Calculated properties

| compound | symmetry | case | method | remark | highest phonon wavenumber at q = 0 (without LO–TO splitting) [cm⁻¹] |
|---|---|---|---|---|---|
| Mn1 O3 Pb1 | No. 148 | - | PET-OMat-S (machine-learned potential) | without LO-TO splitting | 648 |
| Al3 Ga5 Se7 Te1 | No. 156 | -0.75% (0001) biaxial strain | PET-OMat-S+D3(BJ) (machine-learned potential) | without LO-TO splitting | 451 |
| As1 Ni1 Zr1 | No. 194 | - | DFT (PBEsol) | without LO-TO splitting | 339 |
| Br6 I1 Na1 | No. 148 | - | HSE06 hybrid DFT | without LO-TO splitting | 211 |